- monoclinic ZrO2 (space group P21/c), Nb on Zr's site next to interstitial H, charge 0, atom: Nb with 1 H at 1.71 Å and 7 O at 1.96 to 2.31 Å, part of the defect: DFT (r2SCAN) ground-state partial charge on niobium from Bader analysis 2.62 e
- TaSi2 (space group P6222), Nb on Si's site: DFT (r2SCAN) QTAIM atomic charge q(Nb) 0.69 e, μ(Nb) 0 Bohr magnetons, V_rel 9.0 Å3, shortest niobium-silicon distance 2.65 angstrom, shortest niobium-tantalum distance 2.69 angstrom
- an extra Nb atom in amorphous W39Si23N38, relaxed from the largest voids, mean over sites: DFT (r2SCAN) (remark: a learned potential made the glass) atoms-in-molecules (AIM) charge on Nb at the saddle of the easiest diffusion jump 1.62 e, QTAIM atomic volume of Nb at the saddle point of the hop with the smallest migration barrier 13.7 Å3, on-site magnetic moment of niobium at the saddle point of the lowest-activation-energy hop 0.1 Bohr magnetons, minimum Nb–neighbour separation at the saddle point of the most facile hop 1.98 angstrom
- Nb on Ru's site in amorphous Ru50Zr50, mean over sites: DFT (r2SCAN) (remark: a learned potential made the glass) Bader effective charge of Nb, positive for electron loss 0.21 e, QTAIM atomic volume of Nb 18.6 Å3, magnetic moment per Nb atom 0 Bohr magnetons, nearest-neighbor distance of Nb 2.46 angstrom
- an extra Nb atom in amorphous TaB2, relaxed from the largest voids, mean over sites: DFT (r2SCAN) (remark: a learned potential made the glass) Bader charge of Nb at rest 1.18 e, Bader volume of Nb at its equilibrium site 12.0 Å3, local magnetic moment of Nb in the relaxed position 0 Bohr magnetons, nearest-neighbor distance of Nb in the relaxed structure 2.22 angstrom
- orthorhombic titanium silicide (TiSi) (space group Pnma, #62), one extra Nb atom, having replaced one Ti by kick-out, that Ti pushed off its site: DFT (r2SCAN) QTAIM atomic charge q(Nb) 0.91 e, μ(Nb) 0.01 Bohr magnetons, V_rel 25.6 Å3, shortest niobium-silicon distance 2.58 angstrom, shortest niobium-titanium distance 3.20 angstrom
- niobium in place of an hafnium atom in amorphous Hf41Si11N48, mean value over the sites sampled: DFT (r2SCAN) (remark: a learned potential made the glass) Bader effective charge of Nb, positive for electron loss 1.54 e, QTAIM atomic volume of Nb 14.2 Å3, magnetic moment per Nb atom 0 Bohr magnetons, nearest-neighbor distance of Nb 2.09 angstrom
- tungstenite (WS2) (space group P63/mmc, #194), complex of the H interstitial and a Nb atom occupying a W lattice site, 2H polytype, at the measured lattice, charge 0, atom: Nb with 1 H at 1.90 Å and 6 S at 2.43 to 2.47 Å, part of the defect: DFT (r2SCAN) ground-state partial charge on niobium from Bader analysis 1.65 e
- trigonal tungsten carbide (W2C) (space group P-31m, #162), one extra Nb atom, having replaced one W by kick-out, that W pushed off its site: DFT (r2SCAN) QTAIM atomic charge q(Nb) 1.36 e, μ(Nb) 0 Bohr magnetons, V_rel 18.9 Å3, shortest niobium-carbon distance 2.15 angstrom, shortest niobium-tungsten distance 2.75 angstrom